DFT results

| compound | symmetry | system | theory | remark | result |
|---|---|---|---|---|---|
| zinc-blende aluminum arsenide | F-43m | interstitial oxygen (O_i), zero net charge | DFT-PBEsol | from a small supercell, whose images affect the defect strongly; rough, as an atom is too loosely held to be harmonic | on-site IFC of O (softest axis) 0.3 eV/Å²; on-site force constant of O along the intermediate principal axis 3.6 eV/Å²; O self-force constant along the stiffest principal axis 43.0 eV/Å² |
| interstitial C at the Σ5 (310)[001] symmetric tilt grain boundary in CsCl-type RhAl | - | one solute atom per 0.84 nm² | DFT-r2SCAN | not checked against measurements | Rice-Wang change in work of separation per solute atom, solute at its most stable site on either fracture surface (negative if embrittling) -0.40 eV; solute-induced change in work of separation, with the solute at its most stable site on either fracture surface -0.08 J/m2; segregation energy at the free surface for the solute in its preferred site on either fracture surface, zero at an interstitial site in bulk RhAl (negative = segregates) -3.37 eV |
| a-Al2O3 (7.2 OH/nm²) | - | C atom (bonded to 3 H and C; one of 3 alike) of intact adsorbed tBuCOOH, adsorbed at an areal density of 0.90/nm² | PBEsol ΔSCF on r2SCAN+rVV10 geometries | one small patch, and a learned potential made the glass; the surface is metastable, as it has a lower form | binding energy E_b of the carbon 1s level with respect to the vacuum level of the surface without adsorbates (calibrated to one measured line) 290.34 eV |
| wurtzite AlN with Mg on 12.5% of the cation sites and Zr on 12.5% of the cation sites, with the dopants confined to every second basal plane | - | stress-free, Al36Mg6Zr6N48 cell, single domain | DFT-r2SCAN | not checked against measurements | elastic tensor component C11 325 GPa; elastic tensor component C12 132 GPa; elastic tensor component C13 114 GPa; elastic tensor component C33 287 GPa; elastic tensor component C44 96 GPa |
| alpha-germanium | - | interstitial copper (Cu_i), q = +1, defect density 1×10²⁰ cm⁻³, without phonon-carrier scattering | r2SCAN + T-matrix and Boltzmann transport | this method missed its lab check on dopants that give free carriers; rough, as an atom is too loosely held to be harmonic | mean phonon relaxation rate due to defect scattering at 0.5 THz 0.015 ns⁻¹; mean phonon relaxation rate due to defect scattering at 1 THz 42 ns⁻¹; mean phonon relaxation rate due to defect scattering at 1.5 THz 2.5 ns⁻¹; mean phonon relaxation rate due to defect scattering at 2 THz 27 ns⁻¹; mean phonon relaxation rate due to defect scattering at 3 THz 47 ns⁻¹; mean phonon relaxation rate due to defect scattering at 4 THz 21 ns⁻¹ |
| CdCu2Zr | Fm-3m | r2SCAN-optimized geometry | PBEsol + Boltzmann transport with a constant relaxation time | the same calculation in r2SCAN missed its lab check on Hall coefficients for a constant mean free path | ordinary R_H (295 K, B → 0) 1.03 ×10⁻¹⁰ m³/C |
| antipolar ZrO2 (orthorhombic, Pbca, No. 61) with cation-site occupancies of 3.12% Al and 3.12% Gd and a compensating O-site vacancy fraction of 1.56% | - | relaxed lattice parameters and positions (zero stress), one Zr30AlGdO63 SQS, no configurational averaging | r2SCAN+rVV10 | not checked against measurements | energy relative to the polar orthorhombic Pca2_1 phase -13.6 meV per formula unit |
| a-SiO2 (4.1 OH/nm²) | - | reaction [CH3O3S]* + Hf(NMe2)4 → NMe2* + [CH3O3S]Hf(NMe2)3 (Hf(NMe2)4 = tetrakis(dimethylamido)hafnium) at a full inhibitor layer of methanesulfonic acid (bound by MeSO3H + OH* → CH3SO3* + H2O; 3.4 per nm²), less one molecule per cell,, simulation cell cross-section 1.45 nm² | HSE06-D3(BJ)//r2SCAN+rVV10 | not checked against measurements; one patch of a glass that a learned potential made; the slab has a lower form | E(adsorbed products) − E(separated reactants) -1.21 eV |